Relaxed structures from a DFT study of a recoiling Te atom in Sb2Te3; tetradymite structure, bonded to 3 Sb, 140-atom cell at 0 K, at r2SCAN+rVV10's lattice, 28° from pointing at a bonded neighbour, on a line that passes 1.2 Å from the Te atom 4.1 Å ahead

They can include metastable forms, forms that only their symmetry keeps from distorting, and reference structures, such as a clean host or a free molecule. Many lattices were held, and may come from another functional. Learned potentials proposed many of the starting structures, and made any amorphous part.

A supercell after a recoil (56 Sb and 84 Te atoms), relaxed in r2SCAN:
140
Lattice="-10.7144 -8.6604 -10.3616 -6.4286 13.6091 -10.3616 8.5715 -12.3719 -10.3616" pbc="T T T"
Te -6.509 -6.35 -27.705
Te -5.029 -5.993 -24.895
Te -4.067 -8.556 -24.568
Te -4.244 -14.913 -24.388
Te -10.664 -3.83 -24.393
Te -12.782 -0.13 -24.428
Te -6.45 -11.316 -24.307
Te -8.468 -7.502 -24.345
Te -2.072 -3.616 -24.289
Te -6.508 -3.346 -24.216
Sb -8.499 -4.95 -22.662
Sb -6.582 -0.75 -22.729
Sb -4.182 -12.533 -22.606
Sb -6.363 -8.913 -22.63
Sb -1.918 -8.848 -22.587
Sb -4.241 -4.661 -22.551
Sb -10.795 -1.413 -22.61
Sb -2.056 -1.197 -22.625
Te -2.117 -6.236 -20.751
Te -6.386 -13.68 -20.667
Te -2.064 -13.71 -20.704
Te -8.507 -9.985 -20.686
Te -4.2 -10.005 -20.656
Te -10.647 -6.277 -20.723
Te -6.326 -6.22 -20.684
Te -8.494 -2.514 -20.661
Te 0.064 -2.523 -20.734
Te -10.619 1.135 -20.743
Te -6.314 1.323 -20.598
Te -2.086 1.257 -20.649
Te -4.254 -2.324 -20.541
Sb -14.997 3.534 -18.952
Sb -2.168 -18.62 -18.899
Sb -12.778 -0.108 -18.881
Sb 0.03 -7.461 -18.76
Sb -10.57 -3.792 -18.77
Sb 2.187 -3.814 -18.758
Sb -2.155 -3.726 -18.807
Sb 0.05 -0.043 -18.751
Sb -10.654 3.624 -18.768
Sb 0.089 -14.978 -18.681
Sb -4.217 -14.898 -18.694
Sb -6.362 -11.176 -18.728
Sb -2.046 -11.244 -18.695
Sb -8.487 -7.476 -18.742
Sb -4.238 -7.479 -18.729
Sb -6.352 -3.774 -18.729
Sb -8.505 -0.043 -18.666
Sb -2.112 3.686 -18.674
Sb -4.208 -0.032 -18.6
Sb -6.368 3.724 -18.607
Te -12.855 2.266 -17.235
Te -2.066 -16.194 -17.053
Te 0.08 -5.026 -17.077
Te -10.665 -1.296 -17.067
Te 2.209 -1.326 -17.105
Te 0.088 2.42 -17.051
Te -10.715 6.073 -17.062
Te 0.078 -12.501 -16.989
Te -4.165 -12.445 -17.002
Te -6.352 -8.719 -17.021
Te -2.032 -8.734 -17.035
Te 2.205 -8.739 -17.034
Te -8.508 -5.005 -17.023
Te -4.2 -5.014 -17.033
Te -6.363 -1.276 -16.966
Te -2.052 -1.303 -17.012
Te -8.546 2.438 -16.973
Te -6.404 6.173 -16.97
Te -4.212 2.518 -16.929
Te -8.495 -9.986 -14.076
Te -10.68 -6.261 -14.06
Te -6.344 -6.286 -14.064
Te -2.087 1.092 -14.08
Te -4.239 4.829 -14.073
Te -6.406 8.573 -14.084
Te 2.148 -13.564 -13.972
Te -4.126 -10.066 -14.028
Te 0.073 -9.977 -13.996
Te 4.328 -9.916 -14.049
Te -2.051 -6.271 -14.047
Te 2.16 -6.241 -14.031
Te -8.504 -2.571 -14.021
Te -4.205 -2.578 -14.04
Te 0.072 -2.581 -14.044
Te -6.342 1.114 -14.023
Te -8.517 4.859 -14.008
Te -10.561 1.054 -13.941
Sb -1.875 -11.458 -12.356
Sb -6.311 -11.255 -12.381
Sb -4.168 -7.589 -12.38
Sb -8.499 -7.519 -12.384
Sb -6.34 -3.847 -12.367
Sb 0.095 -0.084 -12.432
Sb -2.082 3.541 -12.388
Sb -4.277 7.296 -12.428
Sb -6.361 11.041 -12.4
Sb 6.464 -11.167 -12.328
Sb 2.259 -11.1 -12.302
Sb 0.052 -7.488 -12.296
Sb 4.321 -7.455 -12.324
Sb -10.654 -3.825 -12.325
Sb -2.08 -3.816 -12.326
Sb 2.165 -3.838 -12.294
Sb -8.431 -0.157 -12.275
Sb -4.208 -0.128 -12.29
Sb -6.347 3.587 -12.331
Sb -8.506 7.362 -12.295
Te -2.05 6.047 -10.516
Te -4.226 9.752 -10.467
Te -6.356 -8.775 -10.421
Te 6.418 -8.678 -10.393
Te -4.216 -5.059 -10.383
Te -8.52 -5.027 -10.396
Te -6.346 6.095 -10.394
Te -2.081 -8.757 -10.341
Te 2.188 -8.675 -10.296
Te 0.02 -5.049 -10.29
Te -6.314 -1.361 -10.326
Te -2.064 -1.347 -10.324
Te -8.41 2.344 -10.306
Te -4.211 2.377 -10.349
Sb -6.388 -6.318 -8.457
Sb -2.125 -6.325 -8.428
Sb -4.19 -2.592 -8.38
Sb -2.057 1.14 -8.381
Sb 2.194 -6.226 -8.323
Sb 0.022 -2.57 -8.305
Sb -6.325 1.089 -8.342
Sb -4.257 4.826 -8.276
Te -6.365 -3.866 -6.677
Te -4.185 -0.119 -6.659
Te 0.088 -0.058 -6.667
Te -2.08 3.629 -6.672
Te -4.188 7.355 -6.714
Te 4.361 -7.434 -6.616
Te -2.085 -3.796 -6.648
Te 2.213 -3.765 -6.632
Te -2.12 -1.265 -3.661
Te 0.025 -0.075 -0.068

A supercell after a recoil (56 Sb and 84 Te atoms), relaxed in r2SCAN:
140
Lattice="-10.7144 -8.6604 -10.3616 -6.4286 13.6091 -10.3616 8.5715 -12.3719 -10.3616" pbc="T T T"
Te -6.343 -6.302 -27.454
Te -3.594 -5.984 -24.942
Te -4.387 -8.569 -24.569
Te -4.203 -14.912 -24.365
Te -10.693 -3.848 -24.424
Te -12.807 -0.122 -24.434
Te -6.409 -11.291 -24.308
Te -8.494 -7.499 -24.347
Te -6.484 -3.479 -24.3
Te -2.023 -3.417 -24.22
Sb -6.621 -0.875 -22.794
Sb -2.056 -8.924 -22.658
Sb -8.518 -4.959 -22.687
Sb -10.795 -1.44 -22.67
Sb -4.217 -12.516 -22.597
Sb -4.31 -4.6 -22.597
Sb -6.507 -8.825 -22.549
Sb -2.084 -1.059 -22.526
Te -14.938 1.149 -20.785
Te -10.599 1.08 -20.813
Te -4.215 -17.351 -20.673
Te -6.36 -13.667 -20.668
Te -2.048 -13.696 -20.659
Te -10.657 -6.276 -20.726
Te -6.358 -6.225 -20.722
Te -2.149 -6.217 -20.728
Te -8.499 -2.528 -20.686
Te 0.058 -2.488 -20.694
Te -17.089 4.9 -20.699
Te -4.243 -9.998 -20.638
Te -6.302 1.256 -20.641
Te -2.065 1.31 -20.577
Te -4.253 -2.316 -20.539
Sb -12.785 -0.105 -18.89
Sb -10.601 3.541 -18.939
Sb -0.001 -7.412 -18.77
Sb -10.585 -3.785 -18.762
Sb 2.193 -3.773 -18.763
Sb -2.158 -3.738 -18.814
Sb -14.96 3.625 -18.807
Sb -2.069 -18.636 -18.712
Sb -4.2 -14.895 -18.682
Sb 0.097 -14.942 -18.684
Sb -6.372 -11.195 -18.655
Sb -2.073 -11.203 -18.699
Sb -8.515 -7.498 -18.73
Sb -4.243 -7.468 -18.725
Sb -6.373 -3.743 -18.712
Sb -8.493 -0.062 -18.7
Sb 0.071 -0.026 -18.672
Sb -4.181 -0.02 -18.582
Sb -6.323 3.682 -18.65
Sb -2.089 3.72 -18.643
Te -12.745 2.283 -17.255
Te -10.53 5.996 -17.307
Te 2.197 -8.708 -17.054
Te 0.089 -5.002 -17.067
Te -10.657 -1.296 -17.079
Te -2.048 -16.133 -16.995
Te 0.083 -12.463 -17.003
Te -4.168 -12.435 -16.972
Te -6.366 -8.713 -16.994
Te -2.056 -8.696 -17.032
Te -8.517 -4.995 -17.024
Te -4.22 -5.001 -17.03
Te -6.368 -1.291 -16.97
Te -2.055 -1.298 -16.985
Te 2.241 -1.31 -17.038
Te -8.523 2.412 -17.039
Te 0.096 2.436 -16.978
Te -6.4 6.157 -17.031
Te -4.206 2.525 -16.904
Te -8.506 -9.958 -14.059
Te -6.356 -6.274 -14.051
Te -2.03 -6.271 -14.063
Te -2.078 1.078 -14.052
Te -4.256 4.856 -14.072
Te 2.151 -13.572 -13.96
Te -4.125 -10.055 -14.034
Te 0.111 -9.983 -14.009
Te 4.378 -9.921 -14.021
Te -10.665 -6.242 -14.028
Te 2.249 -6.245 -14.035
Te -8.51 -2.564 -14.01
Te -4.208 -2.569 -14.033
Te 0.095 -2.573 -14.031
Te -10.554 1.032 -13.955
Te -6.36 1.132 -14.02
Te -8.556 4.874 -13.983
Te -6.423 8.609 -14.035
Sb -1.858 -11.477 -12.363
Sb -6.313 -11.25 -12.404
Sb -4.166 -7.582 -12.388
Sb -8.494 -7.503 -12.354
Sb -2.11 3.545 -12.391
Sb -6.394 3.625 -12.375
Sb -4.292 7.333 -12.388
Sb 2.259 -11.108 -12.293
Sb 6.515 -11.141 -12.296
Sb 0.091 -7.485 -12.344
Sb 4.386 -7.472 -12.293
Sb -10.633 -3.797 -12.289
Sb -6.348 -3.831 -12.35
Sb -2.058 -3.81 -12.344
Sb 2.194 -3.849 -12.306
Sb -8.443 -0.133 -12.266
Sb -4.211 -0.117 -12.288
Sb 0.065 -0.102 -12.319
Sb -8.54 7.39 -12.256
Sb -6.361 11.076 -12.35
Te -2.045 6.054 -10.528
Te -6.346 -8.77 -10.43
Te -2.019 -8.78 -10.433
Te -8.505 -5.025 -10.353
Te -4.209 -5.039 -10.382
Te 0.097 -5.01 -10.352
Te -4.223 2.395 -10.354
Te -6.36 6.119 -10.376
Te 2.232 -8.674 -10.291
Te 2.161 -1.356 -10.255
Te -6.315 -1.349 -10.314
Te -2.069 -1.345 -10.343
Te -8.485 2.384 -10.346
Sb -2.033 -6.318 -8.575
Sb -6.343 -6.316 -8.473
Sb -6.344 1.132 -8.356
Sb -2.082 1.166 -8.38
Sb 2.21 -6.233 -8.309
Sb -4.213 -2.599 -8.333
Sb 0.003 -2.562 -8.281
Sb -4.265 4.844 -8.312
Te -6.333 -3.885 -6.667
Te -2.099 -3.847 -6.67
Te -4.217 -0.088 -6.658
Te -2.082 3.639 -6.683
Te -4.168 7.374 -6.735
Te 4.369 -7.417 -6.588
Te 2.174 -3.78 -6.595
Te 0.047 -0.053 -6.645
Te -2.122 -1.233 -3.618
